Q: What does r2SCAN+rVV10 give for wurtzite ZnTe (P63mc)?
A: The Zn root mean square displacement (1D RMSD) at 0 K is 0.050 Å and the Te root mean square displacement (1D RMSD) at 0 K is 0.039 Å.